Simulation summary

* CsMgScS<sub>3</sub> (Cmcm, No. 63): r²SCAN theoretical lowest direct bandgap 2.80 eV
* La5B4N9 (Pbcm): HSE theoretical lowest direct bandgap 2.20 eV, theoretical band gap in the presence of spin-orbit coupling 2.20 eV
* CaGe4O9 (P321): HSE theoretical lowest direct bandgap 5.19 eV
* CsAl(SeO<sub>4</sub>)<sub>2</sub> (P-3, No. 147): HSE theoretical lowest direct bandgap 6.00 eV